DFT results

HSE06 on r²SCAN+rVV10 geometries gives tetragonal (P42/nmc) HfO2 with Gd on 6.25% of the cation sites and Ta on 6.25% of the cation sites (stress-free, one quasi-random Hf28Gd2Ta2O64 cell) (remark: not checked against measurements; the tetragonal cell is distorted, and is tetragonal only on average; 4f levels left out) a calculated energy band gap (counting any defect levels) of 5.50 eV.

LDA predicts that P42/nmc Hf0.5Zr0.5O2 containing 3.12 cation% Y, 3.12 cation% Ga and compensating vacancies on 1.56% of O sites (stress-free, one quasi-random Hf15Zr15YGaO63 cell) (remark: not checked against measurements) has a calculated energy band gap (counting any defect levels) of 4.09 eV.

LDA gives antipolar o-HfO2 (Pbca) with 18.8% Y cation substitution compensated by 4.69% vacancies on the O sublattice (stress-free, one quasi-random Hf26Y6O61 cell) (remark: not checked against measurements; a more distorted form of the stress-free antipolar phase is lower) a calculated energy band gap (counting any defect levels) of 3.97 eV.

HSE06 on r²SCAN+rVV10 geometries gives zinc-blende-type AlN alloyed with Si, with cation-site fractions of 18.8% Si and 6.25% compensating vacancies (stress-free, one quasi-random Al36Si9N48 cell) (remark: this method missed its lab check) a calculated energy band gap (counting any defect levels) of 3.24 eV.

HSE06 predicts that HfO2, tetragonal, S.G. P42/nmc, 18.8% of cation sites occupied by Ti (stress-free, one quasi-random Hf26Ti6O64 cell) (remark: not checked against measurements; the tetragonal cell is distorted, and is tetragonal only on average) has a calculated energy band gap (counting any defect levels) of 4.89 eV.

r²SCAN+rVV10 predicts that ZrO2 (polar orthorhombic Pca2₁) doped with In on 6.25% of the cation sublattice and charge-balanced by vacancies on 1.56% of O sites ((001) film at -2% biaxial strain, one quasi-random Zr30In2O63 cell) (remark: not checked against measurements) has a calculated energy band gap (counting any defect levels) of 3.83 eV.

r²SCAN+rVV10 gives orthorhombic Pca21 ZrO2 in which Y takes 12.5% of the metal sites by filling one adjacent metal plane after another normal to the a axis and 3.12% of the O atoms are removed to balance the charge (stress-free, Zr28Y4O62 cell) (remark: not checked against measurements; the polar phase is strongly distorted) a calculated energy band gap (counting any defect levels) of 4.23 eV.

HSE06 on r²SCAN+rVV10 geometries predicts that polar orthorhombic (Pca21) ZrO2 with Lu on 12.5% of the cation sites and Ta on 12.5% of the cation sites (stress-free, one quasi-random Zr24Lu4Ta4O64 cell, lowest unconstrained path found for polarization reversal in 32 formula units) has a calculated energy band gap (at the transition state) of 5.31 eV.

HSE06 on r²SCAN+rVV10 geometries gives m-phase Hf0.5Zr0.5O2 (P21/c) with a tin content of 6.25% of all cations (clamped to the polar phase's (111) plane at 0% biaxial strain, in its own lowest orientation, one quasi-random Hf15Zr15Sn2O64 cell) (remark: not checked against measurements; the monoclinic phase is strongly distorted) a calculated energy band gap (counting any defect levels) of 5.67 eV.

HSE06 on r²SCAN+rVV10 geometries predicts that rutile-phase TiO2 doped substitutionally with 1 In in place of Ti and interstitially with 1 Li per 8 formula units (lowest arrangement found, stress-free, space group P1) (remark: not checked against measurements) has a calculated energy band gap of 3.80 eV.

r²SCAN+rVV10 predicts that rs-GaN with 8.33 cation% Zn and 4.17 cation% Nb (stress-free, one quasi-random Ga42Zn4Nb2N48 cell) (remark: the same calculation in HSE06 missed its lab check) has a calculated energy band gap (counting any defect levels) of 1.17 eV.

PBEsol predicts that tetragonal Ba4Sn3O10 [I4/mmm] (remark: this method missed its lab check) has a calculated energy band gap of 1.53 eV.